DFT results

tetragonal KNaNbOF$_{5}$ [P4/nmm], (1 0 0) surface, 8.9 Å slab; DFT-r2SCAN; mean NN distance: 2.046 Å; geometric slab thickness excluding atomic radii: 8.577 Å; shortest interatomic distance: 1.721 Å
orthorhombic CdTe [Pnma], (1 0 0) surface, 14.1 Å slab; DFT-HSE06; mean NN distance: 2.806 Å; geometric slab thickness excluding atomic radii: 11.73 Å; shortest interatomic distance: 2.775 Å